formula & symmetry & case & functional & remark & result \\
\hline
YCuNiGe2 & I-4m2 & - & r²SCAN & - & volume 16 Å³/atom \\
C4H12Br4FeP & F-43m & (001)-plane biaxial strain: -1% & SevenNet-l3i5+D3(BJ) (machine-learned potential) & - & lowest optical phonon at the zone centre (negative if imaginary) 38.64 cm⁻¹ \\
Cl6 Cs2 Sn1 & I4/mmm & initial symmetry P21/c & r²SCAN & - & energy relative to the Fm-3m structure 0.01 meV/atom \\
Ag3 Cr1 H6 & C2/m & - & PET-OMat-S (machine-learned potential) & doubtful: it relaxed to a cell whose proportions differ from the given one's by over 8% & lowest optical phonon at the zone centre (negative if imaginary) -66.23 cm⁻¹ \\
As3 P2 Sb1 Sc6 & Cm & - & PET-OMat-S (machine-learned potential) & - & lowest optical phonon at the zone centre (negative if imaginary) 99.78 cm⁻¹ \\
Mg3 Sn1 Y4 & R-3m & ε_[11-20] = -1.6%, uniaxial & GGA-PBEsol & - & volume 26 Å³/atom \\
Ca1 O5 Pb2 & P-1 & - & r²SCAN & - & calculated band gap 0.8 eV \\
Ni1 Pd1 Pt1 Si3 & P4mm & under 20 GPa & r²SCAN & - & density of states within about 0.2 eV of the Fermi level 0.233 states/eV per atom \\
Co2 Ge3 La2 Pb1 Si2 & Cm & - & r²SCAN & - & volume 19 Å³/atom \\
Mn16SnGe & C2/m & +2.4% uniaxial strain along [010] & r²SCAN & - & volume 11 Å³/atom \\
tetragonal SrSnO3 & I4/mcm & under biaxial strain of +3% in the (001) plane, other dimensions fixed & GGA-PBEsol & - & energy relative to the unstrained cell 22.33 meV/atom; mean in-plane stress, positive in tension 8.689 GPa \\
Mo4 Sc1 W1 & C2/m & ε_[001] = -1%, uniaxial & r²SCAN & - & lattice constant a 10.20 Å; lattice constant b 3.183 Å; lattice constant c 6.318 Å; density 10.44 g/cm³; mean distance to the nearest neighbour 2.711 Å; shortest distance from W to its first shell of neighbours 2.777 Å \\